Simulation summary

We ran PBE+D3 on Mg2ZnCd3O6 (Cm) and found that its hole effective mass (harmonic mean over directions) is 0.516 m_e and its formation energy referenced to the Cm phases of MgZn2O3 and MgCd2O3 is -3.022 meV atom⁻¹. We ran r²SCAN on Ba4HfO12TiZr2 (I4/mmm) (remark: doubtful) and found that its hole effective mass (harmonic mean over directions) is 1.260 m_e. We ran GGA-PBEsol on ordered Hf2.5Zr0.5N4 (I-4) (remark: doubtful) and found that its hole effective mass (harmonic mean over directions) is 1.259 m_e. When AlAs4Ga3In4P4 (P1) is calculated with GGA-PBEsol, the hole effective mass (harmonic mean over directions) is 0.104 m_e and the formation energy referenced to the I212121 phases of InGaPAs and InAlPAs is 0.563 meV atom⁻¹. We ran r²SCAN on Bi2SSeTe (R3m) and found that its hole effective mass (harmonic mean over directions) is 0.138 m_e. We ran rSCAN on GeO8Si2Sn (P1) (remark: doubtful) and found that its hole effective mass (harmonic mean over directions) is 2.061 m_e. When Cd2Hg3Mg5S8SeTe (Pm) is calculated with TASK, the hole effective mass (harmonic mean over directions) is 0.476 m_e. We ran r²SCAN on ordered In0.25Ga0.75As (Amm2) and found that its hole effective mass (harmonic mean over directions) is 0.080 m_e. When tetragonal zirconium oxide is calculated with GGA-PBEsol (remark: doubtful), the hole effective mass (harmonic mean over directions) is 1.474 m_e. When a sheet of Hf3ZrS5Se3 (Pm) (2 layers) is calculated with PBE+D3(BJ), the hole effective mass (harmonic mean over directions) is 0.203 m_e. When O6PbSrTiZr (Pmm2) is calculated with r²SCAN, the hole effective mass (harmonic mean over directions) is 0.574 m_e. We ran DFT-LDA on AlIn2O6Sc (R3) (remark: doubtful) and found that its hole effective mass (harmonic mean over directions) is 2.442 m_e. We ran GGA-PBE on In2N4ScY (Pmm2) (remark: doubtful) and found that its hole effective mass (harmonic mean over directions) is 0.690 m_e. When BaO2Sn (P21/c) is calculated with GGA-PBE, the hole effective mass (harmonic mean over directions) is 0.817 m_e. We ran r2SCAN+rVV10 on a sheet of W2S3Se (Pm) (1 layer) and found that its hole effective mass (harmonic mean over directions) is 0.405 m_e. When yttrium orthotantalate (P21) is calculated with GGA-PBE, the hole effective mass (harmonic mean over directions) is 1.810 m_e. When AlCu2GaO4 (Pnnm) is calculated with GGA-PBE (remark: doubtful), the hole effective mass (harmonic mean over directions) is 4.224 m_e. We ran LDA+U on MgO4Sn3 (P-1) and found that its hole effective mass (harmonic mean over directions) is 1.085 m_e. When SSb4SeTe4 (Cm) is calculated with DFT-LDA (remark: doubtful: the gap is so narrow that the bands may be inverted), the hole effective mass (harmonic mean over directions) is 0.148 m_e. When a free-standing 2D crystal of Hf2S8SnTi (Cm) (2L) is calculated with DFT-LDA, the hole effective mass (harmonic mean over directions) is 0.344 m_e. When TiSiO4 (Pmc21) is calculated with rev-vdW-DF2 (remark: doubtful), the hole effective mass (harmonic mean over directions) is 1.724 m_e. We ran GGA-PBE on AgBr2K (P-3m1) and found that its hole effective mass (harmonic mean over directions) is 1.114 m_e. We ran GGA-PBEsol on Al2GaO6Y (R3) (remark: doubtful) and found that its hole effective mass (harmonic mean over directions) is 2.140 m_e. We ran AM05 on a free-standing 2D crystal of S6Sn2Ti (C2/m) (1 ML) and found that its hole effective mass (harmonic mean over directions) is 0.303 m_e. We ran GGA-PBE on Ge2SeSnTe2 (P3m1) and found that its hole effective mass (harmonic mean over directions) is 0.201 m_e, its isotropic shear modulus μ (Hill approximation) is 21.42 GPa, its E_VRH is 52.41 GPa, its C11 is 80.71 GPa and its C12 is 19.40 GPa. When In5GaAs3P3 (Pm) is calculated with WC, the hole effective mass (harmonic mean over directions) is 0.070 m_e. We ran PBE+D4 on INaO3 (P213) and found that its hole effective mass (harmonic mean over directions) is 2.386 m_e. We ran r²SCAN on AlIn2N4Sc (Pmmm) (remark: doubtful) and found that its hole effective mass (harmonic mean over directions) is 0.520 m_e. We ran vdW-DF-C09 on α-platinum(IV) oxide (P-3m1) and found that its hole effective mass (harmonic mean over directions) is 2.103 m_e. We ran PBEsol+D3(BJ) on CdIn2S2Se2 (C2) and found that its hole effective mass (harmonic mean over directions) is 0.328 m_e. We ran PBE+D3(BJ) on a free-standing 2D crystal of tungsten disulphide (P63/mmc) (3L) and found that its hole effective mass (harmonic mean over directions) is 0.690 m_e. When BGaP2 (R3m) is calculated with PBE+SOC, the hole effective mass (harmonic mean over directions) is 0.268 m_e.